According to RPBE//r2SCAN+rVV10, the etch step (*Ge)3GeF + H2O(g) → (*Ge)2GeF(OH) + *GeH (H2O breaking the Ge-Ge back bond) on Ge(111) with one F on each top Ge atom (periodic surface cell, 1.25 nm² in area) (remark: not checked against measurements) has an adsorption energy before reaction (negative if bound) of 0.02 eV and a ΔE from the separated reactants to the product of 1.10 eV.
According to HSE06-D3(BJ)//r2SCAN+rVV10, the reaction O-SiH2(NMe2)* + NH3 → O-SiH2(NH2)* + HNMe2 (co-reactant's ligand exchange; following O-H* + SiH2(NMe2)2 → O-SiH2(NMe2)* + HNMe2; the grafted Si is bonded to one O of the surface) on α-cristobalite SiO2(101) at a hydroxyl coverage of 4.9 nm⁻² (one OH per silanol Si) (simulation box cross-sectional area: 1.63 nm2) (remark: not checked against measurements) has a reactant adsorption energy (negative if bound) of -0.65 eV, a reaction energy from separated reactants to separated products of 0.09 eV, an overall reaction energy at the most favourable site found (isolated reactants → isolated products) of 0.00 eV, a reaction energy from isolated reactants to adsorbed products (before desorption) of -0.38 eV and a desorption energy of the gas-phase product of 0.47 eV.
According to r2SCAN+rVV10, the etch step Cl2(g) → Cl (on the site's neighbour Si and the site's own Sn) + Cl (on the site's own Sn), with the surface's Si-Sn (the named bond) parted (the first reaction of Cl2 near the Sn-Si back bond of (*Si)2SnCl2; once the site has reacted with 1 Cl2; Sn in place of the reacting Si atom) on Si(100)-(2×1), with one Cl on each dimer atom (1.18 nm² cell) (remark: not checked against measurements; includes the strain of a crowded layer) has a reactant adsorption energy (negative if bound) of -0.26 eV and a reaction energy ΔEr (product relative to isolated reactants) of -2.23 eV.
According to rev-vdW-DF2//r2SCAN+rVV10, the etch step (*N)2SiF2 + SF4(g) → (*N)SiF3 + *N(SF3) (SF4 breaking the Si-N back bond; once the site has reacted with 1 HF; the site also has a dative bond to *NH2) on β-Si3N4(0001) with 6.0 NH2 and 6.0 NH per nm² (1.50 nm² cell) (remark: not checked against measurements) has a reactant adsorption energy (negative if bound) of -0.70 eV and a reaction energy ΔEr (product relative to isolated reactants) of 0.39 eV.
At the RPBE//r2SCAN+rVV10 level, the reaction GaCl3(g) + H* → GaCl2* + HCl(g) (exchange with a surface group; the molecule's Cl atom bonds to the surface group's H atom, and the rest of the molecule stays on the surface) at a surface N atom on H-terminated InN(000-1) (H on 3 of every 4 surface atoms, 1.30 nm² slab cell) (remark: not checked against measurements) shows an adsorption energy before reaction (negative if bound) of -2.05 eV, a reaction energy from separated reactants to separated products of 0.43 eV, a reaction energy from separated reactants to adsorbed products, before desorption of 0.40 eV and a desorption energy of the gaseous product of 0.04 eV.
At the rev-vdW-DF2//r2SCAN+rVV10 level, the reaction Si2Cl6 → SiCl3* + SiCl3* (dissociative adsorption; SiCl3 = trichlorosilyl) on clean MgO(100) (slab model with a 1.41 nm² lateral cell) (remark: not checked against measurements; that state lies past the path's highest saddle) shows an adsorption energy before reaction (negative if bound) of -1.49 eV.
At the HSE06-D3(BJ)//r2SCAN+rVV10 level, the etch step *AlCl2 + HCl(g) → *AlCl2-Cl + H (on 1 O) (HCl splitting its H-Cl bond; once the site has reacted with 2 HCl) on bare amorphous Al2O3 (at a site with one Al that starts bonded to O at 1.84, O at 1.87, O at 1.90, Cl at 2.12 and Cl at 2.39 Å, 1.11 nm² cell) (remark: not checked against measurements; one patch of a glass that a learned potential made) shows a reactant adsorption energy (negative if bound) of -0.72 eV and a reaction energy ΔEr (product relative to isolated reactants) of -0.73 eV.